r2SCAN+rVV10 predicts that C10H6Br4Cl2HgN2 (P-4b2, No. 117) has an ab-plane effective electron mass of 1.9 m_0 and a me*[001] of 3.1 m_0.
r2SCAN predicts that Li3GaGeO5 (Pna21) has a me*[001] of 0.46 m_0, an a-axis electron effective mass of 0.49 m_0 and an electron effective mass along b of 0.55 m_0.
r2SCAN predicts that Na2Ga2GeO6 (C2/m) has an electron effective mass along b of 0.32 m_0, an a-axis electron effective mass of 0.32 m_0 and a conduction-band effective mass normal to the (001) plane of 0.47 m_0.
r2SCAN gives BiGaGeO5 (C2/c) an electron effective mass at 3° from [101] of 0.50 m_0, an electron effective mass at 6° from [10−1] of 1.5 m_0 and an electron effective mass along b of 1.9 m_0.
r2SCAN+rVV10 gives C6H6CuIN2O (P21/c, No. 14) an electron effective mass along b of 19 m_0 and an effective mass mn* for electrons 13° away from the a axis of 45 m_0.
r2SCAN+rVV10 gives Ba2Cu2USe5 (C2/m, No. 12) an electron effective mass along b of 2.7 m_0, an electron effective mass along a direction 11° from the reciprocal axis c* of 8.8 m_0 and an effective mass mn* for electrons 11° away from the a axis of 23 m_0.
r2SCAN+U+rVV10 gives TlMnScBr6 (P-31c) an ab-plane effective electron mass of 4.1 m_0 and a me*[001] of 4.7 m_0.
r2SCAN gives NaPtPS4 (I4/mcm, No. 140) an ab-plane effective electron mass of 1.0 m_0 and a me*[001] of 0.36 m_0.
r2SCAN+U+rVV10 predicts that NaAgMn2Br6 (R3) has an ab-plane effective electron mass of 0.30 m_0 and a me*[001] of 0.32 m_0.
r2SCAN+rVV10 gives C12H12CdI2N2 (C2/c, No. 15) a conduction-band effective mass along the [101] axis of 0.63 m_0, an electron effective mass along b of 0.88 m_0 and an electron effective mass at 8° from [10−1] of 12 m_0.
r2SCAN+rVV10 gives Sr3Ca3As4P2 (P-62m, No. 189) an ab-plane effective electron mass of 1.6 m_0 and a me*[001] of 0.091 m_0.
r2SCAN+rVV10 gives BaSrSbI (R3m, No. 160) an ab-plane effective electron mass of 0.52 m_0 and a me*[001] of 0.83 m_0.